Computed values

With r²SCAN+rVV10, we obtain for the (001) facet of LiO (Pnma) (12.3-Å-thick slab) an electron affinity of 2.1 eV.
Calculations on a neutral zirconium vacancy defect (Vac_{Zr}) in ZrNiCu4 (F-43m) (24-site supercell) with HSE06 yield a density of states within about 0.4 eV of the Fermi level of 0.392 states/eV per atom.
With r2SCAN, we obtain for Al substituting for In in PdZnIn4 (P4/mmm) (1 in 16) a lattice constant a of 4.531 Å, a lattice constant c of 6.443 Å, a mean distance from the doped site to its 10 nearest neighbours of 2.991 Å and a change in volume per atom of -1.460 %.
With PBEsol+SOC, we obtain for Fe4ZnGa (C2/m) a computed band gap of 0.0 eV.